PBEsol gives diffusion of the Sc self-interstitial along the Σ5 (210)[001] symmetric tilt grain boundary in L12 Al3Sc (remark: not checked against measurements; the defect's lowest form includes an antisite, and might come apart) an energy of the defect at the boundary minus that of the same defect in bulk Al3Sc of -3.77 eV.